Calculated properties

monoclinic Si6GeCSn4 (Pm, monoclinic) ((1+1) SL) was studied in PBEsol, where its ΔE_f equals 0.25 eV/atom. Within MACE-MPA-0 (machine-learned potential), trigonal Cu2AlInO4 (P3m1, trigonal) ((2+2) SL) is found to have a ΔE_f of -1.38 eV/atom. An atomically thin sheet of PtSe2 (double layer, interlayer rotation 180°, Se over a subsurface Se site) was studied in PBE+D3(BJ), where its a-axis lattice constant equals 3.716 Å, its average nearest-neighbor distance equals 2.518 Å, its thickness between the outermost atoms equals 7.930 Å and its center-to-center interlayer distance equals 5.288 Å. RbKNb2O6 (P4mm) (1 + 1 superlattice) was studied in PBEsol (remark: doubtful), where its conduction-band effective mass equals 0.45 m_e.